an N dangling bond (backed by two Si) near the interface of Si3N4 on the polar faces of Al0.25Ga0.75N, 2.6 Å into the amorphous Si3N4 from interface 2, the N face, (000-1), of Al0.25Ga0.75N against Si3N4
functional: TASK
remark: one site in one model; the same calculation in HSE06 missed its lab check
(+1/0) charge transition level above the VBM of Al₀.₂₅Ga₀.₇₅N: 1.39 eV
(0/-1) charge transition level above the VBM of Al₀.₂₅Ga₀.₇₅N: 1.92 eV

amorphous In-Zn oxide (In:Zn = 5:1), O atom (bonded to 3 In and 1 Zn; 2.75 Å from the defect) at an O vacancy with one H 2.8 Å away (charge -1; as H on metal; the missing O was bonded to 3 In; the metals nearest to the vacant site are In at 1.5 Å, In at 1.9 Å, In at 2.3 Å, In at 2.8 Å and In at 3.4 Å)
functional: HSE06 on r2SCAN geometries
remark: such values missed their lab check; a learned potential made the glass; metals trap two of the electrons, and in HSE06 such forms are almost never as stable as charge +1
¹⁷O quadrupole coupling constant (C_Q): 2.62 MHz

paratellurite (TeO₂), point defect Znᵢ
functional: DFT-r2SCAN
minimum Zn–O interatomic distance in charge state -2: 1.93 Å

NbF₅* + H* → NbF₄* + HF* on NbSi₂(10-12) (Si termination, precovered with 9.8 H per nm²), in-plane cell area 1.53 nm²
functional: rev-vdW-DF2
remark: the surface itself rearranges; the layer rearranges into a higher form than its reference, and a lower one may exist; the barrier may be too low, as DFT didn't follow the whole path; DFT didn't follow the whole path
Nb-F bond length in the transition state (breaking bond): 2.19 Å
length of the forming F-H bond in the transition state: 1.17 Å
magnitude of the TS imaginary frequency with the slab atoms held fixed: 877 1/cm
net Bader charge of the adsorbate at the transition state: -0.17 e
change in forward activation energy on including zero-point energy: -0.10 eV

amorphous indium-gallium oxide (1:1 In:Ga), Ga atom (bonded to 5 O at 1.86 to 2.17 Å), pristine, quenched model 8
functional: r2SCAN with semicore states
remark: such values missed their lab check; a learned potential made the glass
C_Q (e²qQ/h) of ⁷¹Ga: -16.6 MHz

Mo (Im-3m), randomly placed In atoms on Mo sites, 3.0 per 100 lattice sites, atoms at rest, averaged over directions
functional: r2SCAN + Kubo-Greenwood on PBEsol geometries
residual (zero-temperature) resistivity: 21.9 μΩ·cm
ρ_res/c (c = defect concentration): 7.3 μΩ cm per % of sites

GaSb (F-43m), recoiling Ga atom, bonded to 4 Sb, 144-atom cell at 0 K, kicked along [-1 1 0.2], 43° from pointing at a bonded neighbour, on a line that passes 0.6 Å from the Ga atom 4.3 Å ahead, one trajectory after a recoil of 7.57 eV
functional: r2SCAN molecular dynamics
PKA displacement magnitude Δr(t = 57.77 fs): 2.03 Å
PKA displacement magnitude Δr(t = 86.39 fs): 2.75 Å
PKA displacement magnitude Δr(t = 132.92 fs): 3.56 Å
PKA displacement magnitude Δr(t = 192.92 fs): 4.01 Å
PKA displacement magnitude Δr(t = 290.42 fs): 4.53 Å
PKA displacement magnitude Δr(t = 440.42 fs): 5.44 Å

4H-SiC (P63mc), P on Si's site next to vanadium (V, which isn't a vacancy) on Si's site, 4H polytype, charge 0, spin 1, on the quasi-cubic site of Si and the quasi-cubic site of Si, about C1 symmetry, nucleus: V with 4 C at 2.01 to 2.06 Å, part of the defect and with the most spin
functional: DD-PBE0 on HSE06 geometries
remark: transition-metal guests' couplings missed their lab check; the orbital term is left out, and may be large
Fermi contact contribution to the ⁵¹V hyperfine coupling: -66.2 MHz
A_dip(⁵¹V) (A∥ = A_iso + 2A_dip): 7.79 MHz